Calculated properties

1. fluorine on oxygen's site in a stack of monoclinic ZrO₂(010) sandwiched between TiN(001) electrodes with 5.5 more oxygen atoms per nm², 7.3 Å from the electrode's outer plane at interface 1, in the monoclinic ZrO2, at a site bonded to 3 Zr, 9.2×10¹³ per cm²: LAK (remark: one site in one model) equilibrium defect charge state at the electrode's Fermi level 1 e, number of electrons the electrode gains from the defect, from Bader analysis 0.37, fluorine Bader charge -0.82 e
2. F-substituted O site in an a-HfO₂ layer stack contacted by TiN(001) electrodes, 8.5 Å from the electrode's outer plane at interface 1, in the amorphous HfO2, at a site bonded to 3 Hf, 8.6×10¹³ per cm²: HSE06 (remark: one site in one model) equilibrium defect charge state at the electrode's Fermi level 1 e, number of electrons the electrode gains from the defect, from Bader analysis 0.43, shortest bond distance from the F atom, to a neighboring Hf 2.17 Å, fluorine Bader charge -0.83 e
3. Al on Hf's site in a stack of monoclinic HfO2(010) between W(110) electrodes, 10.5 Å from the electrode's outer plane at interface 1, in the monoclinic HfO2, at a site bonded to 7 O, 9.4×10¹³ per cm²: LAK (remark: one site in one model) equilibrium defect charge state at the electrode's Fermi level -1 e, number of electrons the electrode gains from the defect, from Bader analysis -0.26, aluminum Bader charge 2.60 e
4. O vacancy in an Mo(110)/monoclinic HfO₂(010)/Mo(110) stack with 5.6 more O per nm², 7.3 Å from the electrode's outer plane at interface 2, in the monoclinic HfO2, at a site bonded to 3 Hf, 9.4×10¹³ per cm²: LAK (remark: one site in one model; another charge is nearly as low) equilibrium defect charge state at the electrode's Fermi level 0.00 e, number of electrons the electrode gains from the defect, from Bader analysis 0.01